Calculated properties

ordered Hf0.5Zr0.5O2 (Pc), Hf monovacancy, polar o-phase, (001) planes stacked Hf/Zr/Hf/Zr, q = -3, spin state S = 1/2, local symmetry ~C1
functional: r2SCAN on HSE06 geometries
remark: this charge is never the stable one
N↑ − N↓ summed over all Hf atoms: -0.01 electrons
N↑ − N↓ summed over all O atoms: 1.02 electrons
N↑ − N↓ summed over all Zr atoms: 0.00 electrons

monoclinic HfO2 (P21/c), Ni at the Hf position, charge state +1, total spin 1/2, approximate point group C1
functional: DD-PBE0 on HSE06 geometries
remark: a lower, rearranged state exists; the ground state is unsure
N↑ − N↓ summed over all Hf atoms: -0.02 electrons
N↑ − N↓ summed over all Ni atoms: -0.04 electrons
N↑ − N↓ summed over all O atoms: 1.06 electrons